Computed values

Within HSEsol+SOC, Cd3S7Zn4 (R3m) is found to have a theoretical smallest direct gap of 2.350 eV.